compound; space group; system; theory; remark; result; experiment
C6H9InF3NO; P21/c; -; r2SCAN+D4; doubtful: it includes the strain energy of another functional's geometry; formation energy -0.7 eV/atom; -
NbHf2Te3SSe2; Cm; -; rVV10; -; lowest optical phonon at the zone centre (negative if imaginary) 42.71 cm⁻¹; -
SrHgAs; P-6m2; -; PET-OMAD-S (machine-learned potential); without LO-TO splitting; highest zone-center phonon frequency 149 cm-1; -
ScPd6Sn2; P-62m; -; PBEsol; -; "density of states within about 0.2 eV of the Fermi level 0.319 states/eV per atom; shear modulus (Hill average) 45.78 GPa; Young's modulus (Hill average) 124.7 GPa; elastic constant C11 240.5 GPa; elastic constant C12 132.3 GPa; elastic constant C13 118.8 GPa"; -
Ca8Te3SeH8; C2/m; -; PET-OMat-S (machine-learned potential); -; lowest optical phonon at the zone centre (negative if imaginary) 49.27 cm⁻¹; -
Gd4BiSbN4; P4/mmm; on the lattice of Gd4BiSbO4; MACE-MPA-0 (machine-learned potential); -; "elastic constant C44 21.66 GPa; Poisson's ratio (Hill average) 0.394; longitudinal speed of sound in a polycrystal 2.985 km/s; transverse speed of sound in a polycrystal 1.250 km/s; elastic Debye temperature 153.1 K"; -
C10H6Cl2AuI4N2; P-1; -; rVV10; doubtful: the cells may be in different spin or electronic states, so their differences needn't come from the stated change; calculated band gap 0.0 eV; -
TiZrCoSi2; C2/m; -; r2SCAN; -; formation energy -0.8 eV/atom; -
C2H10N2Se5; P21212; -; rVV10; -; hole mass (harmonic mean over directions) 2.396 m_e; -
Sn2CdBr6; P-31m; -; LDA; -; "shear modulus (Hill average) 9.62 GPa; Young's modulus (Hill average) 25.86 GPa; elastic constant C11 44.97 GPa; elastic constant C12 20.04 GPa; elastic constant C13 21.60 GPa"; -
Ba3GaAlSn2; Imm2; -; HSE06; -; formation energy -0.6 eV/atom; -
C8H32N4O16P4; I-4; at a pressure of 4 GPa; rVV10; -; lowest optical phonon at the zone centre (negative if imaginary) 62.46 cm⁻¹; -
CoPt4Ni3; I4/mmm; -; EAM (force field); -; bulk modulus 219 GPa; -
HfZrSi2; P4/mmm; +2% strain applied along the [100] axis; PBEsol; -; volume 19 Å³/atom; -
elpasolite cesium silver bismuth chloride; -; -2.25% equibiaxial strain in (001), other strain components zero; GW (G₀W₀@r2SCAN); -; calculated band gap 3.3 eV; unstrained Cs2AgBiCl6 (double perovskite, Fm-3m): band gap 2.77 eV
W5Ta; P4/mmm; -; rMS-RPBEl; -; volume 16 Å³/atom; -
Fe3CoPt2; C2/m; -; r2SCAN; -; "longitudinal speed of sound in a polycrystal 4.643 km/s; transverse speed of sound in a polycrystal 2.125 km/s; elastic Debye temperature 301.5 K"; -
Pb3Cd2Te5; R-3m; -; PET-MAD-S 1.6 (machine-learned potential); -; volume 32 Å³/atom; -
Cd2TaN3; C2/m; -; SevenNet-0 (machine-learned potential); -; lowest optical phonon at the zone centre (negative if imaginary) -72.22 cm⁻¹; -
Pd7Al; I4/mmm; -; PET-OMAD-S (machine-learned potential); -; "shear modulus (Hill average) 49.81 GPa; Young's modulus (Hill average) 137.2 GPa; elastic constant C11 217.6 GPa; elastic constant C12 168.0 GPa; elastic constant C13 172.5 GPa; elastic constant C33 222.5 GPa"; -
Pd5Sn2; P4/mmm; -; MACE-MPA-0 (machine-learned potential); without LO-TO splitting; highest zone-center phonon frequency 188 cm-1; -
CdPtPd2; P4/mmm; -; HSE06; -; volume 16 Å³/atom; -
Ta2SnSi3C6; P1; -; r2SCAN; -; formation energy 0.5 eV/atom; -
Zr4S2Se5Te; P3m1; (0001) in-plane biaxial strain of +1.5%; r2SCAN+D3(BJ); -; "energy relative to the unstrained cell 4.688 meV/atom; mean in-plane stress, positive in tension 1.969 GPa"; -